DFT results

Compound, Space group, Case, Functional, Result
GdNa2KI6, C2, -, r2SCAN+rVV10, B0 10 GPa
6H-Ir2Ba3LiO9, -, -, r2SCAN meta-GGA, ΔE for O2 release 3.39 eV per molecule; weight fraction released as O2 in the first step 5.1 %
β-Zn2BaP2, -, -, r2SCAN meta-GGA, B0 61 GPa
Pd2MgLi, Fm-3m, neutral palladium vacancy defect (v_{Pd}), r2SCAN with the RPA's correction, RPA-corrected E_f(V_Pd) 1.55 eV
Ti2CSb(10-12) surface, P6_3/mmc, -, r2SCAN meta-GGA, work function 3.55 eV
BeCu2GeSe4, I-4, -, HSE06 hybrid DFT, calculated band gap 1.36 eV
HfGeSe3, Pnma, -, r2SCAN+rVV10, calculated band gap 0.96 eV
Sc5GeTe4(310) surface, I4/m, -, r2SCAN meta-GGA, work function 3.47 eV
Mg16Zn8TeSe15S8, P1, -, r2SCANh, calculated SOC-corrected band gap 3.52 eV; calculated density 3.57 g/cm^3; decomposition energy (negative if stable) 38 meV per atom
Pd5BaSi2(001) surface, Immm, -, r2SCAN meta-GGA, surface energy 0.98 J/m2
CuSbS, Pnma, -, HSE06 hybrid DFT, calculated band gap 0.58 eV
Ga3Fe3Mn2(221) surface, Cmmm, slab: large, RPBE, adsorption energy of atomic hydrogen at the GGA-RPBE level -0.76 eV; adsorption energy of atomic nitrogen at the GGA-RPBE level -0.58 eV; ΔE_H* − ΔE_N* (RPBE) -0.18 eV
BeAg2SiS4, I-4, -, HSE06 hybrid DFT, valence band complexity factor Nv*K* from HSE06 3.2; HSE06 hole effective mass along the lightest direction 0.97 mₑ; HSE06 hole effective mass along the heaviest direction 1.95 mₑ; HSE06 minimum direct VB1–VB2 splitting near the VBM 0.26 eV; assured Nv*K* for holes (HSE06) 3.2; assured HSE06 hole DOS effective mass 2.53 mₑ
Sc12C5N, C2/m, -, r2SCAN meta-GGA, calculated band gap 0.00 eV
OsGa15Se40, P1, -, r2SCAN+rVV10, cell volume per atom 25.5 A^3/atom
V4SrO9, P4/n, -, r2SCAN+U, volumetric strain ΔV/V0 due to filling with Li 4.3 %; average lithium insertion voltage 1.53 V; ΔE vs. competing phases (Li-filled host) 92 meV per atom; number of Li atoms inserted per formula unit 1; average binding energy Eb of Li inserted into the lattice voids 1.53 eV